Computed values

We ran DFT-r2SCAN on Zr3CP [Cmcm] and found that its net spin moment is 0.00 Bohr magnetons per atom.
We ran DFT-r2SCAN on Cu3Mn2O3F3 [P1, #1] and found that its net spin moment is 0.73 Bohr magnetons per atom.
When Ca2YI6 [P2/m, #10] is calculated with r²SCAN+rVV10, the net spin moment is 0.00 Bohr magnetons per atom.
When TaMoCo3Si [R3m, #160] is calculated with DFT-r2SCAN, the net spin moment is 0.25 Bohr magnetons per atom.
We ran DFT-r2SCAN on BaLuO(BO3) [P-6, #174] and found that its net spin moment is 0.00 Bohr magnetons per atom.
We ran r²SCAN+U on Li3Co2O6 [Fdd2, #43] (remark: the magnetic order is undecided) and found that its net spin moment is 0.09 Bohr magnetons per atom.
We ran DFT-PBE on Ca4GdO(BO3)3 [Cm, #8] and found that its net spin moment is 0.00 Bohr magnetons per atom.
We ran r²SCAN+D4 on ZrTiTe4 [P2/m] and found that its net spin moment is 0.00 Bohr magnetons per atom.
We ran DFT-r2SCAN on MnFeAl [P3m1, #156] and found that its net spin moment is 1.97 Bohr magnetons per atom.
We ran r²SCAN+rVV10 on Mn2Ni3Ge [P6_3/mmc, #194] and found that its net spin moment is 0.00 Bohr magnetons per atom.
We ran DFT-PBE on LaCoO2 [R-3m, #166] and found that its net spin moment is 0.00 Bohr magnetons per atom.
We ran DFT-r2SCAN on CsVSe2 [P-1, #2] and found that its net spin moment is 0.00 Bohr magnetons per atom.
We ran r²SCAN+rVV10 on RbAgMgI4 [I222, #23] and found that its net spin moment is 0.00 Bohr magnetons per atom.
We ran r²SCAN+rVV10 on Lu3YO6 [C2/m, #12] and found that its net spin moment is 0.00 Bohr magnetons per atom.
When Ra2NdBiO6 [C2/m, #12] is calculated with DFT-r2SCAN (remark: 4f moments left out), the net spin moment is 0.00 Bohr magnetons per atom.
We ran DFT-r2SCAN on Li5CuTe3 [Imm2, #44] and found that its net spin moment is 0.00 Bohr magnetons per atom.
When RbAuTe [Cmcm, #63] is calculated with DFT-PBE, the net spin moment is 0.00 Bohr magnetons per atom.
We ran r²SCAN+U on Cs7Ni2F11 [Cmmm] and found that its net spin moment is 0.00 Bohr magnetons per atom.
When TiPN3 [C2/c, #15] is calculated with r²SCAN+rVV10, the net spin moment is 0.00 Bohr magnetons per atom.
When ZnCo4SiO8 [Imm2, #44] is calculated with r²SCAN+U, the net spin moment is 0.00 Bohr magnetons per atom.
We ran r²SCAN+rVV10 on Ba2PBr [Fd-3m] and found that its net spin moment is 0.00 Bohr magnetons per atom.
When CaBiO2Br [I4mm, #107] is calculated with r²SCAN+rVV10, the net spin moment is 0.00 Bohr magnetons per atom.
When Cr2AsP3 [C2/m, #12] is calculated with DFT-r2SCAN, the net spin moment is 0.00 Bohr magnetons per atom.
When LaTe [Pm-3m, #221] is calculated with DFT-PBE, the net spin moment is 0.24 Bohr magnetons per atom.
When Y3Zr2Si3 [P63/mcm] is calculated with DFT-PBE, the net spin moment is 0.00 Bohr magnetons per atom.
We ran DFT-r2SCAN on WReB4 [P-6m2, #187] and found that its net spin moment is 0.00 Bohr magnetons per atom.
When BaIrSbF [P4/mmm, #123] is calculated with DFT-r2SCAN, the net spin moment is 0.00 Bohr magnetons per atom.
When TlSe-type TlInTe2 is calculated with r²SCAN+rVV10, the net spin moment is 0.00 Bohr magnetons per atom.
We ran r²SCAN+rVV10 on B3O3S [P-1, #2] and found that its net spin moment is 0.00 Bohr magnetons per atom.
We ran DFT-r2SCAN on Ca2Mn3O8 [C2/m, #12] and found that its net spin moment is 0.00 Bohr magnetons per atom.
When O1-CoO2 [P-3m1] is calculated with r²SCAN+U, the net spin moment is 0.00 Bohr magnetons per atom.
When LiNiF3 [R3c, #161] is calculated with DFT-r2SCAN, the net spin moment is 0.00 Bohr magnetons per atom.